1. orthorhombic PdIr2Mg8 in Immm, orthorhombic: r2SCAN N(EF) including spin-orbit coupling 0.39 per eV per atom